Q: What does r2SCAN+rVV10+SOC give for Ga2FeSi (P63/mmc, no. 194) (-3.6% (0001) biaxial strain)?
A: The V/N is 13 Å³/atom.

Task: estimate the LDA result for CuC2N3 (Cmcm) (+2% biaxial strain in the (010) plane, other dimensions held) (remark: doubtful: it relaxed to a cell whose proportions differ from the given one's by over 8%).
Answer: strain energy 2.084 meV atom⁻¹ and mean in-plane stress (negative in compression) 1.473 GPa

Task: estimate the PET-OMAD-S (machine-learned potential) result for Sc3GeTe2 (P-3m1, no. 164).
Answer: ΔE_f -1.1 eV per atom

Q: What does HSE06 give for GaZn2Zr (P4/mmm, no. 123) (remark: doubtful: it includes the strain energy of another functional's geometry)?
A: The ΔE_f is -0.5 eV per atom.

Q: What does PBEsol give for Rb2SeO2F4 (I4/m, no. 87) (with the lattice vectors of Rb2TeO2F4) (remark: without LO-TO splitting)?
A: The highest Γ-point phonon frequency is 830 cm⁻¹.

Task: estimate the rev-vdW-DF2 result for BaCO3 (R3m, no. 160) (+1% (0001) biaxial strain).
Answer: strain energy 0.817 meV atom⁻¹ and mean in-plane stress (negative in compression) 0.953 GPa

Task: estimate the PET-MAD-S 1.6 (machine-learned potential) result for HfSrSe3 (P-1, no. 2) (remark: without LO-TO splitting).
Answer: highest Γ-point phonon frequency 222 cm⁻¹

Task: estimate the PBEsol result for Mg8Ir2MnCu (P422) (remark: not the ground state).
Answer: bulk modulus 70 GPa